Within revPBE+D3, Hg<sub>3</sub>S<sub>2</sub>Se (Imm2, No. 44) is found to have a formation enthalpy of -0.2 eV/atom.
GaAl2As3 (Imm2) was studied in GGA-PBEsol (remark: doubtful), where its electron effective mass equals 0.08 m₀.
Within optB88-vdW, Ba3Ti2SnO9 (P4/mmm) (at 4 GPa) is found to have a calculated E<sub>g</sub> (direct) of 2.006 eV.
Zr<sub>2</sub>TiVSi<sub>4</sub> (Pmmm, No. 47) (at 5 GPa) was studied in PET-MAD-S 1.6 (machine-learned potential) (remark: doubtful: the cells may differ in a second way, such as a distortion that only some of them made, so their differences needn't come from the stated change), where its atomic volume equals 16 Å^3/atom.
Within r²SCAN, a two-dimensional crystal of Pt<sub>4</sub>Tl<sub>2</sub>Bi<sub>3</sub>Br<sub>3</sub> (remark: doubtful) is found to have an ionization potential of 5.2 eV.
Within GGA-PBE, GeSi2N4 (Pm) (-2% uniaxial strain along [001]) is found to have a calculated E<sub>g</sub> (direct) of 3.705 eV.
WMoS2Se2 (P3m1) (+3% biaxial strain in the (0001) plane) was studied in PBE+D3(BJ), where its unit-cell parameter a equals 3.310 angstrom, its unit-cell edge length c equals 12.28 angstrom, its mass per unit volume equals 7.155 g/cm³, its average nearest-neighbor distance ⟨d<sub>NN</sub>⟩ equals 2.469 angstrom, its d<sub>min</sub>(Se–first shell) equals 2.544 angstrom and its longest Se bond length in the first coordination shell equals 2.550 angstrom.
Within PET-MAD-S 1.6 (machine-learned potential), Sc<sub>2</sub>InGa<sub>2</sub>N<sub>5</sub> (R-3m, No. 166) (+2.25% biaxial strain in the (0001) plane, other dimensions held) is found to have a strain-induced change in total energy of 17.77 meV/atom and an avg. in-plane stress (+ = tension) of 11.12 GPa.
Within GGA-PBEsol, a two-dimensional crystal of BiSbTe<sub>3</sub> (+0.75% biaxial strain in its plane) is found to have an average nearest-neighbor distance ⟨d<sub>NN</sub>⟩ of 3.030 angstrom, a height difference Δz between the highest and lowest atoms of 7.406 angstrom, a d<sub>min</sub>(Sb–first shell) of 2.967 angstrom and a longest Sb bond length in the first coordination shell of 3.182 angstrom.
ordered W<sub>0.5</sub>Mo<sub>0.5</sub>S<sub>2</sub> (P-3m1, No. 164) (-0.5% biaxial strain in the (0001) plane) was studied in PBE+D3(BJ), where its (0001) out-of-plane strain equals 0.168 %.
Within GGA-PBE, cubic double perovskite ScPb<sub>2</sub>SbO<sub>6</sub> is found to have a calculated E<sub>g</sub> (direct) of 2.694 eV.
Within r²SCAN, CaZnO2 (R-3m) is found to have a mass per unit volume of 4.930 g/cm³, an average nearest-neighbor distance ⟨d<sub>NN</sub>⟩ of 2.246 angstrom, a unit-cell parameter a of 3.222 angstrom, a unit-cell edge length c of 30.90 angstrom and a ⟨d<sub>NN</sub>⟩ (Ca site, 6-fold coordination) of 2.333 angstrom.
Within SevenNet-l3i5+D3(BJ) (machine-learned potential), Cd2MgSeTe2 (P3m1) (+2% biaxial strain in the (0001) plane) is found to have an atomic volume of 33 Å^3/atom.
ordered Sn<sub>0.2</sub>Si<sub>0.3</sub>Ge<sub>0.5</sub> (Imm2, No. 44) was studied in SevenNet-0 (machine-learned potential), where its atomic volume equals 25 Å^3/atom.
SrSnO<sub>2</sub> (P2<sub>1</sub>/m, No. 11) was studied in rev-vdW-DF2 (remark: doubtful), where its atomic volume equals 20 Å^3/atom.
CoNi<sub>2</sub>Cu<sub>2</sub> (R3m, No. 160) (-1.5% biaxial strain in the (0001) plane) was studied in r²SCAN, where its net magnetization equals 0.6 Bohr magnetons per atom.
LiAuI<sub>4</sub> (P2<sub>1</sub>/c, No. 14) (+1% biaxial strain in the (001) plane) was studied in PBE+D3(BJ) (remark: doubtful), where its direction-averaged hole mass m<sub>h</sub> (harmonic mean) equals 0.904 m₀.
Within vdW-DF-cx, Ta<sub>2</sub>Nb<sub>4</sub>AsP<sub>5</sub> (Imm2, No. 44) (+0.75% biaxial strain in the (001) plane) is found to have a calculated energy gap of 0.0 eV.
Ba2RuPbO6 (P4/mmm) was studied in MACE-MPA-0 (machine-learned potential), where its B<sub>0</sub> equals 100 GPa.
Within GGA-PBE, PdNi<sub>3</sub>Si<sub>4</sub> (R3, No. 146) is found to have a formation enthalpy of -0.4 eV/atom.
Within MACE-MPA-0 (machine-learned potential), ZrTaSi<sub>2</sub> (Pm, No. 6) is found to have a G<sub>H</sub> of 101.4 GPa, a Young's modulus (Voigt–Reuss–Hill average) of 254.4 GPa, a Poisson's ratio from the Hill-averaged bulk and shear moduli of 0.255, a polycrystalline P-wave velocity of 6.085 km s⁻¹, an aggregate shear-wave velocity V<sub>S</sub> of 3.491 km s⁻¹ and an elastic-constant Debye temperature T<sub>D</sub> of 454.6 K.
PZT 50/50 (Pb<sub>2</sub>ZrTiO<sub>6</sub>) (P4/mmm, No. 123) was studied in r²SCAN+rVV10, where its atomic volume equals 13 Å^3/atom.
Within GGA-PBEsol, MgPbZnS<sub>3</sub> (P3m1, No. 156) is found to have a formation enthalpy of -0.8 eV/atom.
InGaPSb (P3m1, No. 156) (on the lattice of InGaAsSb) was studied in PET-OMAD-S (machine-learned potential), where its C44 equals 22.93 GPa.
PtNi<sub>2</sub>GeSi<sub>2</sub> (Pmm2, No. 25) (at 8 GPa) was studied in GGA-PBEsol, where its electronic density of states near the Fermi level (within about 0.4 eV) equals 0.258 states/eV per atom.
Within GFN1-xTB (tight binding), HfSi3C4 (R3m) (remark: doubtful: the cell is unstable against strain in DFT) is found to have a G<sub>H</sub> of 46.86 GPa, a Young's modulus (Voigt–Reuss–Hill average) of 128.4 GPa, a C11 of 314.8 GPa, a C12 of 103.4 GPa, a C13 of 80.22 GPa and a C33 of 318.4 GPa.
Within PET-OMat-S (machine-learned potential), SiGe (R-3m) is found to have an atomic volume of 22 Å^3/atom.
Bi5AsSe4Te5 (P3m1) was studied in HSE06@PBE, where its calculated E<sub>g</sub> (direct) equals 0.398 eV.
TaMo<sub>2</sub> (Fmmm, No. 69) was studied in MACE-MPA-0 (machine-learned potential), where its atomic volume equals 16 Å^3/atom.
LuScSi2O7 (C2) (at 8 GPa) was studied in PW91 (remark: doubtful), where its direction-averaged hole mass m<sub>h</sub> (harmonic mean) equals 2.507 m₀.
Within PET-OMAD-S (machine-learned potential), ZrTi<sub>2</sub>W<sub>3</sub>N<sub>6</sub> (P3m1, No. 156) is found to have a G<sub>H</sub> of 195.8 GPa, a Young's modulus (Voigt–Reuss–Hill average) of 485.1 GPa, a C11 of 514.7 GPa, a C12 of 164.8 GPa, a C13 of 202.8 GPa and a C33 of 641.7 GPa.
alpha-cesium monoantimonide was studied in GGA-PBEsol, where its calculated energy gap equals 0.6 eV. In the lab, it shows a band gap of 0.8 eV.